HSE06@PBE gives TlPbI3 (Cmcm) (under biaxial strain of +3.6% in the (001) plane) a computed lowest direct bandgap of 2.712 eV. Experimentally, unstrained TlPbI3 (Cmcm) has a band gap of 2.3 eV.

HSE06 hybrid DFT predicts that ZnIn3AsSe4 (P1) has a computed lowest direct bandgap of 1.690 eV.

HSE06 hybrid DFT gives PbZn4Se5 (I-4m2) a computed lowest direct bandgap of 2.006 eV.

HSE06 hybrid DFT gives SnPtSSe3 (Pm) a computed lowest direct bandgap of 1.405 eV.